the reactant complex of the gas-phase reaction HfCl4 + Si(OCH3)(OSiH3)3 → Hf(CH3O)Cl3 + SiCl(OSiH3)3, singlet; second reactant: a molecular model of a methoxy group; surface modeled: silica / ωB97X-D3(BJ) / relative entropy at 298 K and 1 bar (vs. separated reactants) -218.3 J/(mol K) / internuclear distance R(Hf–O) of the additional bond between the two reactant fragments 2.33 Å / order of the additional hafnium-oxygen bond between the two reacting species from Mayer analysis 0.28 / sum of Hirshfeld atomic charges Σq over the fragment from reactant 1 -0.28 e
pre-reactive complex for gas-phase ligand exchange between Rh(CH₂CHCH₂)(CO)₂ and AlCl₃ to form RhCl(CO)₂ and Al(CH₂CHCH₂)Cl₂, S = 0 / ωB97X-D3(BJ) / relative entropy at 298 K and 1 bar (vs. separated reactants) -178.5 J/(mol K) / internuclear distance R(Rh–Al) of the additional bond between the two reactant fragments 2.47 Å / order of the additional rhodium-aluminum bond between the two reacting species from Mayer analysis 0.49 / sum of Hirshfeld atomic charges Σq over the fragment from reactant 1 0.41 e
intermediate of the gas-phase reaction Si(OCH3)3(CH2CH2CH3) + Si(NH2)4 → Si(NH2)(OCH3)2(CH2CH2CH3) + Si(NH2)3(OCH3), singlet, with both the old and the new bonds; second reactant: a molecular model of an amino group; surface modeled: silicon nitride / ωB97X-D3(BJ) / relative entropy at 298 K and 1 bar (vs. separated reactants) -215.8 J/(mol K) / sum of Hirshfeld atomic charges Σq over the fragment from reactant 1 -0.10 e
the reactant complex of the gas-phase addition WOF4 + SiH2Cl2 → W(SiH2ClO)ClF4, singlet / ωB97X-D3(BJ) / relative entropy at 298 K and 1 bar (vs. separated reactants) -147.1 J/(mol K) / sum of Hirshfeld atomic charges Σq over the fragment from reactant 1 -0.12 e
the reactant complex of the gas-phase ligand exchange MoH2Cp2 + Al(CH3)3 → MoH2(CH3)Cp + Al(CH3)2Cp, singlet / ωB97X-D3(BJ) / relative entropy at 298 K and 1 bar (vs. separated reactants) -186.3 J/(mol K) / internuclear distance R(Mo–Al) of the additional bond between the two reactant fragments 3.05 Å / order of the additional molybdenum-aluminum bond between the two reacting species from Mayer analysis 0.31 / internuclear distance R(H–Al) of the additional bond between the two reactant fragments 1.96 Å / order of the additional hydrogen-aluminum bond between the two reacting species from Mayer analysis 0.17 / sum of Hirshfeld atomic charges Σq over the fragment from reactant 1 0.37 e
the product complex of the gas-phase silylation Cu(Me-amd) + SiH4 → Cu(SiH3) + HMe-amd, singlet; HMe-amd: N,N'-dimethylacetamidine, Me-amd: N,N'-dimethylacetamidinate / ωB97X-D3(BJ) / relative entropy at 298 K and 1 bar (vs. separated reactants) -136.8 J/(mol K) / sum of Hirshfeld atomic charges Σq over the fragment from reactant 1 0.27 e
the reactant complex of the gas-phase protolysis TiCl4 + (CH3)3CNH2 → Ti((CH3)3CNH)Cl3 + HCl, singlet / ωB97X-D3(BJ) / relative entropy at 298 K and 1 bar (vs. separated reactants) -163.0 J/(mol K) / sum of Hirshfeld atomic charges Σq over the fragment from reactant 1 -0.22 e
pre-reaction complex of the gas-phase oxidative addition CuCl + NH$_{3}$ → CuH(NH$_{2}$)Cl, spin singlet / ωB97X-D3(BJ) / relative entropy at 298 K and 1 bar (vs. separated reactants) -136.4 J/(mol K) / sum of Hirshfeld atomic charges Σq over the fragment from reactant 1 -0.22 e
the reactant complex of the gas-phase insertion SiH3N(CH3)2 + SiCl2 → CH3N(CH3)SiH2SiHCl2, singlet / ωB97X-D3(BJ) / relative entropy at 298 K and 1 bar (vs. separated reactants) -188.5 J/(mol K) / internuclear distance R(N–Si) of the additional bond between the two reactant fragments 2.03 Å / order of the additional nitrogen-silicon bond between the two reacting species from Mayer analysis 0.59 / sum of Hirshfeld atomic charges Σq over the fragment from reactant 1 0.27 e
gas-phase GeCl$_{4}$ + AlH$_{3}$ ligand-exchange product complex before dissociation into GeHCl$_{3}$ and AlH$_{2}$Cl, spin singlet / ωB97X-D3(BJ) / relative entropy at 298 K and 1 bar (vs. separated reactants) -119.5 J/(mol K) / internuclear distance R(Cl–Al) of the additional bond between the two reactant fragments 2.51 Å / order of the additional chlorine-aluminum bond between the two reacting species from Mayer analysis 0.37 / sum of Hirshfeld atomic charges Σq over the fragment from reactant 1 0.00 e
the reactant complex of the gas-phase reaction MoOF4 + Si(OCH3)(OSiH3)3 → MoO(CH3O)F3 + SiF(OSiH3)3, singlet; second reactant: a molecular model of a methoxy group; surface modeled: silica / ωB97X-D3(BJ) / relative entropy at 298 K and 1 bar (vs. separated reactants) -202.2 J/(mol K) / sum of Hirshfeld atomic charges Σq over the fragment from reactant 1 -0.04 e
the reactant complex of the gas-phase abstraction Ru(Me-amd)2(CO)2 + H → Ru(CH3NC(CH3)NCH2)(Me-amd)(CO)2 + H2, doublet; Me-amd: N,N'-dimethylacetamidinate / ωB97X-D3(BJ) / relative entropy at 298 K and 1 bar (vs. separated reactants) -63.6 J/(mol K) / sum of Hirshfeld atomic charges Σq over the fragment from reactant 1 -0.02 e / net spin population on the first reactant fragment 0.03
reactant complex of the gas-phase protolysis Ir(EtCp)(cod) + HCl → Ir(cod)Cl + EtCpH, singlet; EtCpH: 1-ethylcyclopentadiene, cod: 1,5-cyclooctadiene / ωB97X-D3(BJ) / relative entropy at 298 K and 1 bar (vs. separated reactants) -138.6 J/(mol K) / sum of Hirshfeld atomic charges Σq over the fragment from reactant 1 0.05 e
the product complex of the gas-phase ligand exchange Ta(CH3)3Cl2 + Al(CH3)3 → Ta(CH3)4Cl + Al(CH3)2Cl, singlet / ωB97X-D3(BJ) / relative entropy at 298 K and 1 bar (vs. separated reactants) -194.7 J/(mol K) / internuclear distance R(Cl–Al) of the additional bond between the two reactant fragments 2.27 Å / order of the additional chlorine-aluminum bond between the two reacting species from Mayer analysis 0.66 / sum of Hirshfeld atomic charges Σq over the fragment from reactant 1 0.11 e
the reactant complex of the gas-phase oxidative addition Ru(chd)(CO)2 + NH3 → RuH(NH2)(chd)(CO)2, singlet; chd: 1,3-cyclohexadiene / ωB97X-D3(BJ) / relative entropy at 298 K and 1 bar (vs. separated reactants) -145.5 J/(mol K) / sum of Hirshfeld atomic charges Σq over the fragment from reactant 1 -0.22 e
product complex of the gas-phase reaction Ru(C6H6)(chd) + Si(O)(OSiH3)3 → Ru(cyclo[CH2CHCHCHCHCH])(C6H6) + Si(OH)(OSiH3)3, doublet; second reactant: a molecular model of a non-bridging oxygen, which is an Si-O radical; surface modeled: silica; chd: 1,3-cyclohexadiene / ωB97X-D3(BJ) / relative entropy at 298 K and 1 bar (vs. separated reactants) -222.5 J/(mol K) / sum of Hirshfeld atomic charges Σq over the fragment from reactant 1 0.25 e / net spin population on the first reactant fragment 0.99